DFT results

| Compound | Space group | System | Method | Remark | Result |
|---|---|---|---|---|---|
| zinc-blende germanium carbide | - | B-for-C substitution, 1 of 16 replaced | PBE+D3 | doubtful | net spin magnetisation per cell 0.341 μ_B; largest on-site spin moment 0.037 μ_B |
| ruthenium cobalt nickel silicide RuCo₂NiSi₈ | P4/mmm | Cu-for-Co substitution, 1 of 4 replaced | PBEsol | - | energy of substitution 1.53 eV |
| iridium platinum nickel silicide Ir₂PtNiSi₄ | Pm | - | PBEsol | doubtful: it includes the strain energy of another functional's geometry | formation energy per atom -0.70 eV atom⁻¹ |
| hafnium tantalum carbide Hf₃Ta₂C₅ | Immm | B-for-C substitution (next to 2 Hf and 4 Ta), 10% B doping | PBE | - | electronic density of states near the Fermi level (within about 0.4 eV) 0.228 states/eV per atom |
| intermetallic CoAg | R3̄m | (112̄0) facet, 4.1 Å thick film | PET-OMat-S (machine-learned potential) | - | surface energy σ 1.21 J m-2 |
| PbSnSSe | R3m | - | TPSS | doubtful: it includes the strain energy of another functional's geometry | formation energy per atom -0.52 eV atom⁻¹ |
| ordered PbTe₀.₅S₀.₅ | R3̄m | Cl-for-S substitution, 1 of 7 replaced | SevenNet-l3i5 (machine-learned potential) | - | energy of substitution -0.72 eV |
| AsI₃ (arsenic triiodide) | - | freestanding sheet | LDA | - | electron affinity (EA) 4.11 eV |
| smithsonite (zinc carbonate) | - | Na-for-Zn substitution, 1 of 8 replaced | PBE+D3 | doubtful: the moment doesn't fit the electron count, so bands are partly filled on this k-mesh | net spin magnetisation per cell 0.721 μ_B; largest on-site spin moment 0.038 μ_B |
| tin lead selenide Sn₃PbSe₄ | Pm3̄m | - | r²SCAN | - | polycrystalline longitudinal sound velocity 3.787 km/s; transverse wave speed cT in a polycrystalline solid 2.148 km/s; ΘD (elastic) 234.8 K |
| hafnium zirconium carbide Hf₂ZrC₃ | Immm | (001) facet, 19.5 Å thick film | MACE-MPA-0 (machine-learned potential) | - | surface energy σ 3.27 J m-2 |
| ordered Li₃Sb₀.₅As₀.₅ | R3̄m | neutral Sb vacancy, supercell of 32 atoms | r²SCAN | - | theoretical ε(lowest unoccupied) − ε(highest occupied) 0.000 eV |
| Si3H | - | sheet, with Br for the outermost H | HSE06@PBE | - | VBM depth below vacuum 5.47 eV |
| molybdenum carbide Mo₆C₅ | C2/m | - | PBE | - | formation energy per atom -0.02 eV atom⁻¹ |
| A15 Nb₃Ga | - | - | r²SCAN | - | electronic density of states near the Fermi level (within about 0.4 eV) 1.209 states/eV per atom |
| cobalt nickel silicide Co₂NiSi₆ | Immm | (100) facet, 7.6 Å thick film | BLYP | - | WF 4.50 eV |